Calculated properties

compound, system, method, remark, result
amorphous In-Ga-Zn oxide (In:Ga:Zn = 3:1:2), "O atom (bonded to 3 In and 1 Zn; 3.00 Å from the defect) at interstitial H (charge -1; as a hydroxyl; nearest metals Zn at 2.4 Å, Zn at 2.5 Å, Ga at 2.9 Å, Ga at 3.2 Å and In at 3.3 Å)", r2SCAN, "such values missed their lab check; a learned potential made the glass; it may ionize in a larger cell; metals trap two of the electrons, and in HSE06 such forms are almost never as stable as charge +1; includes a lasting rearrangement of the glass", ¹⁷O QCC (C_Q) -2.61 MHz; asymmetry parameter η of the electric field gradient tensor 0.48
reaction Al(CH3CH(CH2)CH3)3Cl* → Al(CH3CH(CH2)CH3)3* + Cl* on Al/Cu-terminated θ-CuAl2(101), -, r2SCAN+rVV10//rev-vdW-DF2, the same calculation in rev-vdW-DF2 missed its lab check, activation barrier relative to the adsorbed reactant 0.74 eV
gaseous CF2ICF2I, "name: tetrafluoro-1,2-diiodoethane", G0W0@ωB97X-D3(BJ)//ωB97X-D3(BJ), -, "E_B of occupied level 7 (numbered from the HOMO, degenerate levels grouped) 16.1 eV; E_B of occupied level 8 (numbered from the HOMO, degenerate levels grouped) 16.7 eV; E_B of occupied level 9 (numbered from the HOMO, degenerate levels grouped) 17.3 eV; E_B of occupied level 10 (numbered from the HOMO, degenerate levels grouped) 18.2 eV; E_B of occupied level 11 (numbered from the HOMO, degenerate levels grouped) 18.6 eV; E_B of occupied level 12 (numbered from the HOMO, degenerate levels grouped) 19.5 eV"
(101) surface of α-cristobalite SiO2 with 4.9 Q³ silanols/nm², "band of the Si-O stretch of O bonded to Hf and Si (mixed with the Hf-O stretch of O bonded to Hf and Si; one mode per cell) at the reacting site after the step O-HfCl3* + tBuOH → O-HfCl2(OtBu)* + HCl (earlier: HfCl4 binds at O-H and loses Cl as HCl), in-plane cell area of 1.6 nm²", PBEsol, "not checked against measurements; the product may have lower forms; rough, from few k-points", in-plane infrared intensity I_x + I_y per cell 280 km/mol